Simulation summary

According to rev-vdW-DF2//r²SCAN+rVV10, the reaction O-H* + Hf(OtBu)4 → O-Hf(OtBu)3* + tBuOH (Hf(OtBu)4 = tetrakis(tert-butoxo)hafnium) at a full inhibitor layer of acetic acid (bound by AcOH + OH* → C2H3O2* + H2O; 6.7 per nm²), less one molecule per cell, on a-HfO₂ slab with 6.7 surface OH per nm² (surface cell area 1.19 nm²) (remark: not checked against measurements; a higher saddle may lie on the way; a surface atom is drawn up, over an unknown barrier; an unconfirmed saddle; one patch of a glass that a learned potential made) has a TS energy relative to separated reactants of 0.40 eV and a change in transition-state energy on inhibition, inhibited minus uninhibited, most favourable site on each surface of 1.91 eV.

At the transition-state theory on HSE06-D3(BJ)//r²SCAN+rVV10 level, the reaction O-H* + Hf(OtBu)4 → O-Hf(OtBu)3* + tBuOH (Hf(OtBu)4 = tetrakis(tert-butoxo)hafnium) on a-Ta₂O₅ slab with 4.7 surface OH per nm² (A = 1.27 nm², P = 10 Pa) (remark: r2SCAN+rVV10 missed its lab check on sticking probabilities; a higher saddle may lie on the way; a lower path may exist; crowded by its periodic images; one patch of a glass that a learned potential made; the slab has a lower form) shows an activation energy for reaction out of the adsorbed state from the Arrhenius equation at 250 °C of 0.09 eV, a log10 of the forward rate constant from the adsorbed state (s⁻¹) at 250 °C of 11.0, a log kb (base 10, backward reaction, s⁻¹) at 250 °C of 12.7 and a log10 γ (γ = reaction probability per collision) at 250 °C of 0.0.

According to r²SCAN+rVV10, the reaction AcOH → OAc* + H* (by O-H scission, opening one of the surface's Si-O bonds; AcOH = acetic acid) on a-SiO₂ slab with 4.1 surface OH per nm² (surface cell area 1.45 nm²) (remark: one patch of a glass that a learned potential made; the slab has a lower form) has a d_H-O (new bond, product state) of 0.97 Å and a d_O-Si (new bond, product state) of 1.65 Å.

At the r²SCAN ΔSCF on r²SCAN+rVV10 geometries level, a surface N atom (bonded to 2 H and Si, and to Si of the adsorbate; donating an H bond to N; level with the adsorbate-free surface's top heavy atom) beside intact adsorbed SiCl4 on NH₂/NH-terminated β-Si₃N₄(0001) with 6.0 NH₂ nm⁻² and 6.0 NH nm⁻² (at a coverage of 0.67/nm²) (remark: its lab check passed, but had no case like this) shows a N 1s core ionization energy (relative to the vacuum level of the surface with no adsorbate, calibrated using one experimental peak) of 403.41 eV, a nitrogen 1s core-electron binding energy shift (ΔCEBE) from the same level in the substrate of 2.99 eV, a N 1s XPS shift due to initial-state effects, measured from the substrate's own peak of 2.52 eV and a screening component of the substrate-referenced nitrogen 1s binding-energy shift of 0.47 eV.